Simulation summary

YBi<sub>2</sub>TaO<sub>7</sub> (yttrium bismuth tantalum oxide) (Imma) was studied in DFT-r2SCAN, where its electron effective mass along a equals 0.44 m₀, its effective electron mass in the c direction equals 1.1 m₀ and its electron m* (∥ b) equals 2.1 m₀.

AgCl<sub>6</sub>KTe (P312) was studied in r²SCAN+rVV10, where its effective mass of conduction electrons within the a–b plane equals 2.6 m₀ and its effective electron mass in the c direction equals 1.3 m₀.

Within r²SCAN+rVV10, Na2SnBr6 (P-31m) is found to have an effective mass of conduction electrons within the a–b plane of 0.77 m₀ and an effective electron mass in the c direction of 0.59 m₀.

KTl<sub>2</sub>NbO<sub>4</sub> (potassium thallium niobium oxide) (Pmn2<sub>1</sub>) was studied in r²SCAN+rVV10, where its electron effective mass along a equals 0.57 m₀, its effective electron mass in the c direction equals 0.76 m₀ and its electron m* (∥ b) equals 1.2 m₀.

Within r²SCAN+rVV10, AsBO<sub>3</sub> (P-1) is found to have a m<sub>e</sub>* (10° from [11−1]) of 1.1 m₀, a m<sub>e</sub>* at 26° from b of 2.1 m₀ and a m<sub>e</sub>* (8° from [101]) of 2.5 m₀.

Within DFT-r2SCAN, BiO<sub>6</sub>SbSr<sub>2</sub> (P2<sub>1</sub>/c) is found to have an electron m* (∥ b) of 0.40 m₀, a m<sub>e</sub>* (14° from [001]) of 0.49 m₀ and an effective electron mass at 14° to the a* axis of 0.57 m₀.

C<sub>15</sub>H<sub>9</sub>N (Fdd2) was studied in r²SCAN+rVV10, where its effective electron mass in the c direction equals 0.62 m₀, its electron effective mass along a equals 3.9 m₀ and its electron m* (∥ b) equals 7.7 m₀.

Within r²SCAN+rVV10, C7H5ClO2Ru (P21/c) is found to have an electron m* (∥ b) of 11 m₀, an electron effective mass in a direction tilted 3 degrees from the perpendicular to the ab plane of 13 m₀ and an electron effective mass m<sub>e</sub>* at 3° from a of 17 m₀.

Within DFT-r2SCAN, La3TcO7 (Cmcm) is found to have an electron m* (∥ b) of 1.8 m₀ and an electron effective mass along a of 22 m₀.

Within r²SCAN+U, CoMnAlO<sub>4</sub> (cobalt manganese aluminum oxide) (P4<sub>1</sub>22) is found to have an effective mass of conduction electrons within the a–b plane of 0.88 m₀ and an effective electron mass in the c direction of 14 m₀.

Cs<sub>2</sub>H<sub>2</sub>O<sub>14</sub>P<sub>4</sub>Si (P-1) was studied in DFT-r2SCAN, where its m<sub>e</sub>* (4° from [1−10]) equals 0.50 m₀, its m<sub>e</sub>* (19° from [110]) equals 0.52 m₀ and its m<sub>e</sub>* (8° from [001]) equals 0.54 m₀.

Within r²SCAN+rVV10, ordered Cs<sub>0.5</sub>Li<sub>0.5</sub>DyS<sub>2</sub> (Cmcm) is found to have an electron effective mass along a of 0.28 m₀, an electron m* (∥ b) of 0.82 m₀ and an effective electron mass in the c direction of 1.5 m₀.

Within r²SCAN+U+rVV10, NaTl<sub>2</sub>VCl<sub>6</sub> (sodium thallium vanadium chloride) (C2/m) is found to have an electron m* (∥ b) of 4.0 m₀.

KO<sub>6</sub>RuTe (P312) was studied in DFT-r2SCAN, where its effective mass of conduction electrons within the a–b plane equals 1.8 m₀.

MgMn6Nb4O18 (P3) was studied in r²SCAN+U, where its effective mass of conduction electrons within the a–b plane equals 5.5 m₀.

KPb<sub>2</sub>CuF<sub>8</sub> (potassium lead copper fluoride) (P-1) was studied in DFT-r2SCAN, where its m<sub>e</sub>* at 4° from b equals 2.5 m₀ and its electron effective mass in a direction tilted 4 degrees from the perpendicular to the ab plane equals 16 m₀.